{"compound": "chlorine-on-oxygen substitutional defect in InGaZnO4 (amorphous)", "system": "site bonds in the undoped host: Ga–O 1.86 Å, Zn–O 1.97 Å, In–O 2.21 Å, E_F = E_VBM + E_g, atomic references ½Cl2 and ½O2", "method": "DD-PBE0", "remark": "a learned potential made the glass; not checked against measurements; one site in one model", "defect formation energy, q = +1 [eV]": 2.60}
{"compound": "CCHCHCHC/Ru(10-15)", "method": "r²SCAN+rVV10//rev-vdW-DF2", "remark": "the same calculation in rev-vdW-DF2 missed its lab check", "energy of formation from CH4(g) and H2(g) [eV]": 3.89}
{"compound": "PO/Rh(111)", "method": "optB88-vdW//rev-vdW-DF2", "remark": "the same calculation in rev-vdW-DF2 missed its lab check", "formation energy referenced to gas-phase H2O, PH3 and H2 [eV]": -2.23}
{"compound": "Al(CH3)3I adsorbed on Mo(110)", "method": "optB88-vdW//rev-vdW-DF2", "remark": "the same calculation in rev-vdW-DF2 missed its lab check; an adsorbate has partly split; a pose with a barely broken bond is lower; some starts fell apart, so it may be short-lived", "formation energy w.r.t. Al(s) + CH4(g) + HI(g) + H2(g) [eV]": -1.49}